Computed values

formula  system  method  remark  quadrupole coupling C_Q of ⁶⁷Zn [MHz]
low-density a-InGaZnO4 (ρ = 5.24 g/cm³)  Zn atom (bonded to 4 O; 3.65 Å from the defect) at an O vacancy (charge +2; the missing O was bonded to 1 In, 1 Ga and 2 Zn; nearest metals In at 2.3 Å, Zn at 2.4 Å, Zn at 2.5 Å, Ga at 2.8 Å and Zn at 3.4 Å)  HSE06 on r²SCAN geometries  such values missed their lab check; a learned potential made the glass  -26.2